Computed values

| Crystal | Symmetry | System | Theory | Remark | Result |
|---|---|---|---|---|---|
| Ta2Si | I4/mcm | free-standing 0.73 nm thick (110) film, 7 atomic layers, both faces Ta-terminated and cut 0.75 Å above the next Si layer | r2SCAN | not checked against measurements | energy per atom relative to the bulk crystal at 0 K (excess atoms referenced to diamond-structure Si) 0.598 eV per atom; excess energy per unit nominal surface area at 0 K with diamond-structure silicon as the reference for surplus atoms 2.17 J m-2 |
| AuAl2 | Fm-3m | free-standing 0.21 nm thick (110) film, 1 atomic layer | r2SCAN | not checked against measurements | formation energy per atom relative to the parent bulk crystal at 0 K 1.230 eV per atom; energy relative to bulk, normalised to the nominal surface area (T = 0 K) 1.16 J m-2 |
| Al₃Ti (titanium trialuminide) | I4/mmm | freestanding (001) thin film (t = 3.21 nm), Al3Ti-type (D022), 15 atomic planes, Al-terminated top and bottom | r2SCAN | not checked against measurements | formation energy per atom relative to the bulk compound at 0 K (chemical potential of excess atoms taken from aluminum metal) 0.081 eV per atom; surface energy per nominal area at 0 K (excess atoms referenced to Al metal) 1.34 J m-2 |
| Re (rhenium) | P6₃/mmc | freestanding [21̄1̄0]-oriented nanowire, 0.97 nm in diameter,, 14 atoms per unit cell | RPBE on rescaled r2SCAN geometries | not checked against measurements | formation energy per atom relative to the parent bulk crystal at 0 K 1.160 eV per atom; energy relative to bulk, normalised to the nominal surface area (T = 0 K) 3.03 J m-2 |
| Al3Zr | I4/mmm | free-standing 0.71 nm thick (110) film, D023 structure, 5 atomic layers, both faces Al-terminated | PBEsol on rescaled r2SCAN geometries | not checked against measurements | formation energy per atom relative to the bulk compound at 0 K (chemical potential of excess atoms taken from aluminum metal) 0.432 eV per atom; surface energy per nominal area at 0 K (excess atoms referenced to Al metal) 1.43 J m-2 |
| MoSi₂ (molybdenum disilicide) | I4/mmm | freestanding (110) thin film (t = 2.27 nm), 10-atomic-layer-thick film | r2SCAN | not checked against measurements | formation energy per atom relative to the parent bulk crystal at 0 K 0.170 eV per atom; energy relative to bulk, normalised to the nominal surface area (T = 0 K) 2.30 J m-2 |
| Ti (titanium) | P6₃/mmc | freestanding (0001) thin film (t = 0.23 nm), 1 monolayer | r2SCAN | not checked against measurements; magnetic here, unlike the bulk, perhaps spuriously | formation energy per atom relative to the parent bulk crystal at 0 K 2.029 eV per atom; energy relative to bulk, normalised to the nominal surface area (T = 0 K) 2.18 J m-2 |
| OsAl | Pm3̄m | freestanding [100]-oriented nanowire, 1.17 nm in diameter,, 24-atom Al₁₂Os₁₂ repeat unit | PBEsol on rescaled r2SCAN geometries | not checked against measurements | formation energy per atom relative to the parent bulk crystal at 0 K 0.855 eV per atom; energy relative to bulk, normalised to the nominal surface area (T = 0 K) 2.98 J m-2 |
| TiAl (titanium aluminide) | P4/mmm | freestanding [110]-oriented nanowire, 1.71 nm in diameter,, Miller indices of the 4-atom cell, 40 atoms per periodic unit, composition Al₂₀Ti₂₀ | r2SCAN | not checked against measurements; magnetic here, unlike the bulk, perhaps spuriously | formation energy per atom relative to the parent bulk crystal at 0 K 0.473 eV per atom; energy relative to bulk, normalised to the nominal surface area (T = 0 K) 2.01 J m-2 |
| Os₂Al₃ | I4/mmm | freestanding [100]-oriented nanowire, 0.63 nm in diameter,, 7-atom Al₄Os₃ repeat unit | PBEsol on rescaled r2SCAN geometries | not checked against measurements | formation energy per atom relative to the bulk compound at 0 K (chemical potential of excess atoms taken from osmium metal) 1.669 eV per atom; surface energy per nominal area at 0 K (excess atoms referenced to Os metal) 3.07 J m-2 |
| Ni (nickel) | Fm3̄m | freestanding (110) thin film (t = 0.73 nm), 6-atomic-layer-thick film | RPBE on rescaled PBEsol geometries | not checked against measurements | formation energy per atom relative to the parent bulk crystal at 0 K 0.369 eV per atom; energy relative to bulk, normalised to the nominal surface area (T = 0 K) 1.99 J m-2 |
| TaSi₂ (tantalum disilicide) | P6₂22 | freestanding (101̄0) thin film (t = 1.61 nm), 23 atomic planes, both surfaces truncated at the Si plane 0.66 Å above the next Si plane | PBEsol on rescaled r2SCAN geometries | not checked against measurements | energy per atom relative to the bulk crystal at 0 K (excess atoms referenced to diamond-structure Si) 0.235 eV per atom; excess energy per unit nominal surface area at 0 K with diamond-structure silicon as the reference for surplus atoms 2.11 J m-2 |